r²SCAN+rVV10 with HSE06 band edges predicts that SiC(110) [F-43m] grown on Bi2Se3(0001) has an Ev(SiC) - Ev(Bi2Se3) of -0.315 eV and an Ec(SiC) - Ec(Bi2Se3) of 1.69 eV.